DFT results

FePt6Cu (No. 123), Ga_Cu, 1 out of 4 by PBEsol -> substitution energy -1.24 eV
WNiAl (010) (No. 65), film thickness 14.7 Å by SOGGA -> calculated band gap 0.00 eV
GaAl5N6 (P3m1), neutral N vacancy (site 2 of 6), 48-atom cell by PBEsol (remark: doubtful) -> net spin moment of the cell 0.187 μB, largest spin moment on one atom 0.006 μB
CsCuF3 (101) (No. 127), film thickness 11.7 Å by CHGNet 0.3.0 (machine-learned potential) -> surface energy 0.21 J/m²
K8Na3Tl13 (R-3m) by PET-OMat-S (machine-learned potential) -> elastic constant C44 8.83 GPa, Poisson's ratio (Hill average) 0.286
BaPd3Ga2 (P6/mmm), Al substituting for Ga, 1 in 12 by r2SCAN -> lattice constant a 5.814 Å, lattice constant c 3.946 Å, mean distance from the doped site to its 6 nearest neighbours 2.580 Å, change in volume per atom 0.029 %
Mn2FeCo (100) (No. 139), film thickness 3.4 Å by r2SCAN -> density of states within about 0.2 eV of the Fermi level 0.765 states/eV per atom, spin polarisation near the Fermi level -44.98 %, largest spin moment on one atom 3.858 μB
Mn4Al3Zn (No. 139) by r2SCAN -> density 5.607 g/cm³, mean distance to the nearest neighbour 2.656 Å, lattice constant a 5.442 Å, lattice constant c 7.322 Å, mean distance from Al to its 12 nearest neighbours 2.677 Å, mean distance from Zn to its 12 nearest neighbours 2.677 Å
Ag2SnS2Se (No. 36) by LDA (remark: doubtful: it includes the strain energy of another functional's geometry) -> formation energy -0.21 eV per atom
LiTaCoGa (No. 216) by HSE06 -> calculated smallest direct gap 1.998 eV
Ta2W2S3Se5 (No. 156) by optB88-vdW -> density of states within about 0.4 eV of the Fermi level 0.347 states/eV per atom
MnAlB (No. 12), Vac_Al^0, 36-atom cell, μi = μi(pure element) by PBEsol -> formation energy 2.18 eV
MgCu2Zn10 (No. 2), Mg_Cu^0, 26 atoms per supercell by r2SCAN -> density of states within about 0.4 eV of the Fermi level 0.298 states/eV per atom
Sr3Sn2O7 (No. 63), Ag_Sn, 1 out of 8 by SOGGA11-X (remark: doubtful) -> calculated widest gap near the Fermi level 3.187 eV
2H-niobium disulphide, P_S, 2.78% P substitution by rVV10 (remark: doubtful: the cells may differ in a second way, such as a distortion that only some of them made, so their differences needn't come from the stated change) -> density of states within about 0.4 eV of the Fermi level 0.621 states/eV per atom
Fe2CoNi3 (100) (No. 65), film thickness 5.2 Å by HSE06 -> calculated band gap 0.00 eV